DFT results

pristine am-InGaZnO4 surface, Cl atom (bonded to In, and to Zn of the surface) of intact adsorbed InCl3, adsorbed at a surface density of 0.86 × 10¹⁴ per cm²
functional: r2SCAN ΔSCF on r2SCAN+rVV10 geometries
remark: its lab check passed, but had no case like this; one small patch, and a learned potential made the glass
Cl 2p3/2 BE (vs. E_vac of the adsorbate-free surface, one-point calibration to experiment): 204.75 eV

non-crystalline Al2O3 carrying 7.2 fluorine atoms per nm² of surface, Cl atom (bonded to B) of intact adsorbed BCl3, adsorbed at a surface density of 0.90 × 10¹⁴ per cm²
functional: PBEsol ΔSCF on r2SCAN+rVV10 geometries
remark: its lab check passed, but had no case like this; one small patch, and a learned potential made the glass; the surface is metastable, as it has a lower form; partly dissociated, with a bond stretched by over 18%; at best metastable, as a reacted form is lower; a bond of the surface opens
Cl 2p3/2 BE (vs. E_vac of the adsorbate-free surface, one-point calibration to experiment): 205.56 eV